Computed values

According to harmonic transition-state theory on RPBE//rev-vdW-DF2, the reaction CHCO* → CHC* + O* on Ru(0001) precovered with 11.8 O per nm² (1.02 nm² cell) (remark: an adsorbed state may be short-lived) has a log10 of the forward rate constant in s⁻¹ (200 °C) of -18.3, a log10 of the forward rate constant in s⁻¹ (300 °C) of -13.1 and a log10 of the forward rate constant in s⁻¹ (400 °C) of -9.4. According to harmonic transition-state theory on RPBE//rev-vdW-DF2, the reaction Mo(Cp)* + H* → Mo* + CpH* on Mo(110) (remark: the saddle is only one stage's, and another may be higher; the barrier may be far too high, as the path may not begin at the reactant's lowest pose; DFT didn't follow the whole path) has a log10 of the forward rate constant in s⁻¹ (200 °C, per site at unit coverages) of 2.8, a log10 of the forward rate constant in s⁻¹ (300 °C, per site at unit coverages) of 4.5, a log10 of the forward rate constant in s⁻¹ (400 °C, per site at unit coverages) of 5.7 and a log10 of the backward rate constant in s⁻¹ (300 °C, per site at unit coverages) of 10.3. At the harmonic transition-state theory on r2SCAN+rVV10//rev-vdW-DF2 level, the reaction Rh(acac)(CO)* → Rh(acac)* + CO* on Rh(211) (acac: acetylacetonate) (remark: the same calculation in rev-vdW-DF2 missed its lab check on barriers; the slab's lower magnetic state isn't used) shows a log10 of the forward rate constant in s⁻¹ (200 °C) of 8.8, a log10 of the forward rate constant in s⁻¹ (300 °C) of 9.4, a log10 of the forward rate constant in s⁻¹ (400 °C) of 9.8 and a log10 of the backward rate constant in s⁻¹ (300 °C, per site at unit coverages) of 8.0.